Relaxed structures from a DFT study of these cases:
- the reaction Zr* + NH3(g) → Zr(NH3)* at a top Zr atom (originally bonded to 6 F) on amorphous ZrF4
- the reaction Zr(NH3)* + 4 F* → Zr vacancy + ZrF4(NH3)(g) at a top Zr atom (originally bonded to 6 F) on amorphous ZrF4
- the reaction Zr* + 4 F* → Zr vacancy + ZrF4(g) at a top Zr atom (originally bonded to 6 F) on amorphous ZrF4
- the reaction Zr* + 4 F* + NH3(g) → Zr vacancy + ZrF4(NH3)(g) at a top Zr atom (originally bonded to 6 F) on amorphous ZrF4
- a top Zr atom (originally bonded to 6 F) carrying 1 NH3 on amorphous ZrF4

They can include metastable forms and reference structures, such as a clean host or a free molecule. Learned potentials proposed many of the starting structures, and made any amorphous part.

A slab (F84H3NZr21), relaxed in r2SCAN+rVV10 with the first 29 atoms held:
109
Lattice="11.8 0 0 0 11.8 0 0 0 32.5" pbc="T T F"
F 5.17 3.667 6
F 0.532 4.225 6.299
F 5.885 0.834 6.603
F 3.021 1.759 6.646
F 0.841 9.251 6.901
F 9.832 0.775 7.142
Zr 4.769 2.257 7.186
F 8.232 7.753 7.41
F 10.081 3.403 7.685
F 5.358 6.38 7.696
F 0.776 6.566 7.722
Zr 11.765 4.638 8.037
F 10.121 5.927 7.964
F 6.467 2.883 8.49
F 3.026 7.664 8.563
Zr 1.106 8.451 8.568
F 0.235 2.608 8.72
F 3.941 3.478 8.74
F 10.767 8.273 8.673
F 2.725 10.107 8.707
Zr 10.246 1.605 8.767
F 4.37 0.72 8.857
F 1.751 4.505 8.991
F 11.655 0.06 9.06
Zr 8.93 7.241 9.077
F 4.989 9.115 9.229
Zr 4.928 7.051 9.395
F 8.822 0.213 9.552
F 8.221 5.291 9.582
F 6.944 7.488 9.699
F 8.905 2.82 9.785
F 8.595 9.279 9.779
Zr 4.14 10.868 9.983
F 11.113 4.917 10.072
F 5.841 5.263 10.082
F 0.646 9.714 10.085
F 6.335 10.932 10.063
F 3.484 5.837 10.237
F 0.832 7.122 10.245
Zr 7.045 3.569 10.337
F 2.027 2.23 10.594
Zr 3.039 3.836 10.576
F 2.272 11.641 10.6
F 10.874 1.434 10.852
F 9.979 7.064 10.901
F 7.002 1.733 11.04
F 5.009 3.216 10.976
Zr 8.136 10.801 11.087
Zr 0.312 11.602 11.101
F 10.299 10.638 11.157
F 1.361 4.746 11.412
F 4.977 7.576 11.42
F 3.571 9.58 11.436
F 4.544 0.284 11.609
Zr 11.656 6.117 11.743
F 7.77 4.158 12.12
F 8.865 0.362 12.409
F 2.477 7.187 12.356
F 8.366 9.218 12.354
F 0.711 10.256 12.528
F 6.606 10.988 12.521
F 3.254 3.787 12.635
F 10.187 4.962 12.588
F 0.734 1.033 12.707
F 11.597 7.895 12.76
F 8.265 6.625 13.084
Zr 3.956 8.098 13.247
F 4.552 5.952 13.34
F 0.647 5.635 13.517
F 6.116 8.215 13.525
F 5.185 2.386 13.627
Zr 5.212 0.29 13.687
F 3.131 0.684 13.707
F 4.474 10.139 13.704
F 9.139 2.632 13.864
F 10.56 10.886 13.986
F 2.133 8.913 14.131
F 6.494 4.58 14.175
Zr 8.606 4.755 14.151
F 7.122 0.967 14.262
Zr 4.45 4.207 14.398
Zr 7.957 8.325 14.382
Zr 0.154 9.336 14.438
Zr 9.183 0.609 14.536
F 9.987 8.452 14.591
F 8.222 10.474 14.594
F 0.736 3.383 14.723
Zr 1.456 1.42 14.773
F 1.2 11.187 14.822
F 11.121 1.308 14.912
F 2.658 5.189 14.934
F 3.126 2.706 15.089
F 10.466 5.245 15.086
F 4.034 7.643 15.12
F 8.199 6.486 15.377
F 0.406 7.361 15.357
F 4.97 0.16 15.546
Zr 0.704 5.341 15.592
F 8.327 3.937 15.832
F 7.055 8.674 15.998
F 4.808 4.474 16.233
F 11.652 9.662 16.277
F 8.898 0.672 16.379
F 1.517 1.286 16.637
H 2.77 7.002 16.643
N 2.102 6.408 17.138
F 0.227 4.441 17.187
H 2.646 5.734 17.672
H 1.601 6.988 17.804

A slab (F84H3NZr21), relaxed in r2SCAN+rVV10 with the first 29 atoms held:
109
Lattice="11.8 0 0 0 11.8 0 0 0 32.5" pbc="T T F"
F 5.17 3.667 6
F 0.532 4.225 6.299
F 5.885 0.834 6.603
F 3.021 1.759 6.646
F 0.841 9.251 6.901
F 9.832 0.775 7.142
Zr 4.769 2.257 7.186
F 8.232 7.753 7.41
F 10.081 3.403 7.685
F 5.358 6.38 7.696
F 0.776 6.566 7.722
Zr 11.765 4.638 8.037
F 10.121 5.927 7.964
F 6.467 2.883 8.49
F 3.026 7.664 8.563
Zr 1.106 8.451 8.568
F 0.235 2.608 8.72
F 3.941 3.478 8.74
F 10.767 8.273 8.673
F 2.725 10.107 8.707
Zr 10.246 1.605 8.767
F 4.37 0.72 8.857
F 1.751 4.505 8.991
F 11.655 0.06 9.06
Zr 8.93 7.241 9.077
F 4.989 9.115 9.229
Zr 4.928 7.051 9.395
F 8.822 0.213 9.552
F 8.221 5.291 9.582
F 6.934 7.458 9.737
F 8.896 2.817 9.782
F 8.556 9.284 9.783
Zr 4.13 10.894 9.964
F 11.148 4.907 10.1
F 5.769 5.2 10.09
F 3.423 5.9 10.107
F 0.646 9.706 10.087
F 6.314 10.947 10.057
F 0.793 7.127 10.248
Zr 7.019 3.532 10.329
F 2.144 2.289 10.621
Zr 3.116 3.909 10.62
F 2.262 11.643 10.566
F 10.879 1.407 10.858
F 5.007 3.027 10.918
F 9.983 7.081 10.889
F 7.042 1.693 11.042
Zr 8.121 10.827 11.074
Zr 0.301 11.556 11.102
F 10.284 10.602 11.161
F 3.564 9.52 11.391
F 1.437 4.791 11.487
F 4.961 7.462 11.495
F 4.496 0.238 11.632
Zr 11.646 6.115 11.785
F 7.716 4.192 12.086
F 8.89 0.415 12.345
F 2.429 7.284 12.271
F 3.964 4.736 12.368
F 8.312 9.263 12.371
F 0.778 10.199 12.528
F 6.601 11.04 12.519
F 0.859 0.984 12.616
F 10.103 5.046 12.576
F 11.578 7.903 12.793
F 8.197 6.74 13.057
Zr 3.897 8.212 13.133
F 2.453 3.059 13.328
F 0.589 5.634 13.594
F 6.013 8.299 13.619
Zr 5.247 0.353 13.709
F 5.025 2.427 13.695
F 4.417 10.171 13.656
F 3.214 0.622 13.914
F 9.056 2.782 13.868
F 10.554 10.89 13.935
F 6.253 4.75 13.98
Zr 8.333 4.858 14.079
F 7.138 1.132 14.151
F 4.181 6.54 14.201
F 2.249 8.839 14.286
Zr 9.191 0.705 14.444
Zr 4.077 4.197 14.443
Zr 7.918 8.435 14.398
F 11.106 1.402 14.549
Zr 0.167 9.386 14.477
Zr 1.493 1.574 14.644
F 9.933 8.514 14.62
F 8.206 10.624 14.573
F 1.181 11.254 14.771
F 0.537 3.452 14.949
F 10.191 5.484 15.03
F 2.402 5.143 15.265
F 7.908 6.582 15.341
F 0.364 7.427 15.36
F 3.15 2.636 15.533
F 5.266 11.757 15.538
Zr 0.358 5.364 15.7
F 8.131 4.058 15.803
F 7.091 8.881 16.03
F 4.895 4.458 16.11
F 9.031 0.934 16.301
F 11.575 9.777 16.272
F 1.13 1.422 16.508
H 9.993 3.737 16.792
N 10.932 3.952 17.128
H 11.423 3.064 17.239
F 0.965 5.863 17.426
H 10.836 4.356 18.055

A slab (F84H3NZr21), relaxed in r2SCAN+rVV10 with the first 29 atoms held:
109
Lattice="11.8 0 0 0 11.8 0 0 0 32.5" pbc="T T F"
F 5.17 3.667 6
F 0.532 4.225 6.299
F 5.885 0.834 6.603
F 3.021 1.759 6.646
F 0.841 9.251 6.901
F 9.832 0.775 7.142
Zr 4.769 2.257 7.186
F 8.232 7.753 7.41
F 10.081 3.403 7.685
F 5.358 6.38 7.696
F 0.776 6.566 7.722
Zr 11.765 4.638 8.037
F 10.121 5.927 7.964
F 6.467 2.883 8.49
F 3.026 7.664 8.563
Zr 1.106 8.451 8.568
F 0.235 2.608 8.72
F 3.941 3.478 8.74
F 10.767 8.273 8.673
F 2.725 10.107 8.707
Zr 10.246 1.605 8.767
F 4.37 0.72 8.857
F 1.751 4.505 8.991
F 11.655 0.06 9.06
Zr 8.93 7.241 9.077
F 4.989 9.115 9.229
Zr 4.928 7.051 9.395
F 8.822 0.213 9.552
F 8.221 5.291 9.582
F 6.934 7.457 9.728
F 8.895 2.818 9.779
F 8.556 9.287 9.772
Zr 4.13 10.893 9.965
F 11.128 4.887 10.105
F 5.767 5.198 10.095
F 3.424 5.913 10.126
F 0.646 9.71 10.078
F 6.312 10.945 10.051
Zr 7.016 3.522 10.326
F 0.784 7.117 10.252
Zr 3.117 3.915 10.613
F 2.26 11.654 10.562
F 2.136 2.299 10.677
F 10.878 1.416 10.857
F 5.007 3.027 10.915
F 9.984 7.093 10.894
F 7.041 1.674 11.021
Zr 8.119 10.823 11.074
Zr 0.304 11.567 11.108
F 10.287 10.606 11.16
F 3.548 9.505 11.368
F 1.43 4.793 11.482
F 5.003 7.476 11.496
F 4.487 0.239 11.633
Zr 11.629 6.086 11.783
F 7.711 4.112 12.108
F 2.452 7.259 12.289
F 8.316 9.226 12.341
F 8.894 0.38 12.373
F 3.904 4.689 12.386
F 0.778 10.18 12.504
F 6.602 11.041 12.509
F 10.022 5.123 12.587
F 0.815 0.949 12.665
F 11.647 7.869 12.798
F 8.014 6.674 13.068
Zr 3.922 8.216 13.12
F 2.334 3.076 13.446
F 0.469 5.5 13.602
F 4.414 10.191 13.611
Zr 5.234 0.357 13.715
F 5.003 2.423 13.698
F 6.023 8.348 13.683
F 9.065 2.697 13.877
F 6.185 4.755 13.938
F 3.193 0.632 13.95
F 10.554 10.841 13.962
Zr 8.288 4.74 14.101
F 7.14 1.082 14.18
F 4.217 6.567 14.191
F 2.3 8.884 14.257
Zr 7.963 8.37 14.36
Zr 0.218 9.366 14.447
Zr 9.196 0.647 14.481
Zr 4.055 4.216 14.485
F 9.997 8.413 14.579
F 8.203 10.521 14.551
F 11.116 1.348 14.679
Zr 1.491 1.57 14.74
F 1.159 11.181 14.777
F 10.21 4.904 15.116
F 2.378 5.23 15.195
F 0.537 3.383 15.305
F 0.602 7.39 15.299
F 8.232 6.492 15.357
F 5.254 11.72 15.534
F 3.208 2.673 15.585
F 7.823 3.918 15.734
Zr 0.328 5.39 15.736
F 4.864 4.609 16.13
F 7.247 8.69 16.073
F 8.964 0.72 16.332
F 11.586 9.6 16.284
F 1.412 1.172 16.572
H 9.695 6.582 16.832
N 10.659 6.578 17.161
H 10.948 7.55 17.259
F 0.983 4.987 17.467
H 10.667 6.166 18.089
